{"formula": "bare ruthenium(0001)", "case": "bis(ethylcyclopentadienyl)ruthenium adsorbed on a full inhibitor layer of butyl(dimethylamino)dimethylsilane (bound by SiMe2(nBu)(NMe2) → SiC8H20N* + ½ H2; 1.9 per nm²), less one molecule per cell,, 1.57 nm² periodic slab model", "xc": "transition-state theory on optB88-vdW//r²SCAN+rVV10", "remark": "not checked against measurements; the inhibitors move aside, over an unknown barrier; with estimated vibrations", "Arrhenius activation energy of molecular desorption at 250 °C [eV]": 1.31, "log10 of the rate coefficient for molecular desorption in s⁻¹ at 150 °C": 2.9, "log10 of the rate coefficient for molecular desorption in s⁻¹ at 250 °C": 5.9, "log10 of the rate coefficient for molecular desorption in s⁻¹ at 350 °C": 7.9}
{"formula": "(2×1) oxygen-covered W(110) surface (½ ML in threefold sites)", "case": "reaction Hf(NMe2)4 → C8H23HfN4* + H* (by C-H scission, on the surface's metal atoms; Hf(NMe2)4 = tetrakis(dimethylamido)hafnium) at a full inhibitor layer of aniline (bound by aniline → C6H6N* + ½ H2; 3.5 per nm²), less one molecule per cell,, 1.70 nm² periodic slab model", "xc": "r²SCAN+rVV10", "reacting C-H distance at the transition state [Å]": 1.64, "reacting H-W distance at the transition state [Å]": 2.12, "reacting C-W distance at the transition state [Å]": 3.55}
{"formula": "pristine TiN(100)", "case": "reaction [C2H5S]* + MoCl5 → Cl* + [C2H5S]MoCl4* at a full inhibitor layer of diethyl disulfide (bound by Et2S2 → 2 C2H5S*; 2.8 per nm²), 1.78 nm² periodic slab model", "xc": "r²SCAN+rVV10", "remark": "not checked against measurements; the top may be a constrained point on the way into the layer", "ΔE_TS (vs. separated reactants) [eV]": -1.09}
{"formula": "clean a-HfO₂ surface", "case": "reaction [C6H5N]H* + Ru(EtCp)2 → [C6H5N]Ru(EtCp)* + EtCpH (Ru(EtCp)2 = bis(ethylcyclopentadienyl)ruthenium) at a full inhibitor layer of aniline (bound by aniline → C6H6N* + H*; 1.7 per nm²), 1.19 nm² supercell, gas pressure 10 Pa", "xc": "transition-state theory on HSE06-D3(BJ)//r²SCAN+rVV10", "remark": "not checked against measurements; one patch of a glass that a learned potential made; with estimated vibrations", "log10 of the rate constant of the reverse reaction in s⁻¹ at 250 °C": 4.8, "activation energy from the local Arrhenius slope for gaseous product desorption at 250 °C [eV]": 0.57, "log10 k_des (k_des in s⁻¹) for the gaseous product at 250 °C": 12.2, "log10 of the reactive sticking probability at 250 °C": -27.5}
{"formula": "bare copper(110)", "case": "reaction Hf(NMe2)4 → Hf(NMe2)3* + NMe2* (Hf(NMe2)4 = tetrakis(dimethylamido)hafnium) at a full inhibitor layer of aniline (bound by aniline → C6H6N* + ½ H2; 3.7 per nm²), 1.08 nm² supercell, gas pressure 10 Pa", "xc": "transition-state theory on r²SCAN+rVV10", "remark": "not checked against measurements; an unconfirmed saddle; the product can fall back, so it assumes a further step that takes 1 s; with estimated vibrations", "log10 of the net rate per site in s⁻¹ at 150 °C, ignoring competing reactions": -25.1, "log10 of the net rate per site in s⁻¹ at 250 °C, ignoring competing reactions": -23.6, "log10 of the net rate per site in s⁻¹ at 350 °C, ignoring competing reactions": -22.8}
{"formula": "amorphous SiO₂ with 4.1 OH/nm²", "case": "reaction O-H* + Ru(tmm)(CO)3 → O-Ru(CO)3(tmm·H)* (Ru(tmm)(CO)3 = tricarbonyl(trimethylenemethane)ruthenium) at a full inhibitor layer of benzoic acid (bound by PhCOOH + OH* → C7H5O2* + H2O; 3.4 per nm²), 1.45 nm² supercell, gas pressure 10 Pa", "xc": "transition-state theory on rev-vdW-DF2//r²SCAN+rVV10", "remark": "not checked against measurements; from a constrained structure, not a true saddle; one patch of a glass that a learned potential made; other bonds change too; the slab has a lower form; with estimated vibrations", "lg(k/s⁻¹) for the reaction starting from the adsorbed state, 250 °C": -18.6}